According to r2SCAN, MgV3O8 (C2/m) has a heat of formation of -2.66 eV per atom.